Calculated properties

ZrSn3O8 (space group Pmmm) / PBE0 / computed E<sub>g</sub> (direct) 4.096 eV